* La,Sc-codoped polar orthorhombic (Pca2_1) Hf0.5Zr0.5O2 with La on 3.12% and Sc on 3.12% of the cation sites and compensating vacancies on 1.56% of the O sites, fully relaxed Hf15Zr15LaScO63 supercell, one special quasi-random structure: HSE (remark: not checked against measurements) calculated electronic band gap (counting any defect levels) 5.0 eV
* (2×1) Si(001) with H termination everywhere else, band of the scissor of BH2 bonded to Ge and Si (one mode per cell) at the reacting site after the step BH3(g) → BH2* + H* (at the two atoms of one dimer (bare Si and bare Ge)), lateral cell size 2.4 nm²: GGA-PBEsol (remark: the product may have lower forms) harmonic vibrational wavenumber ν̃ 1016 cm^-1
* pristine ruthenium (0001) substrate, C atom (in C3H9Si; bonded to 3 H and Si) of reacted SiHMe3 (split into C3H9Si (on Ru) and H (on Ru)), 0.99 nm⁻² coverage: r²SCAN on r²SCAN+rVV10 geometries (remark: other products may be lower) initial-state Bader charge of C (no core hole) -0.66 e, Q_Bader of C (final state, incl. core-hole charge) -1.37 e, adsorbate's uptake of Bader electrons in response to core ionisation (overstates the charge transfer) 0.56
* gaseous SnCl3(OMe), name: trichloro(methoxo)tin: ωB97M-V//ωB97X-D3(BJ) O 2p AO contribution to the ionized MO (vertical ionization) 75 %, H 1s AO contribution to the ionized MO (vertical ionization) 13 %, C 2p AO contribution to the ionized MO (vertical ionization) 6 %, Cl 3p AO contribution to the ionized MO (vertical ionization) 4 %, rms radius of the orbital vacated by ionization without geometry relaxation 1.4 angstrom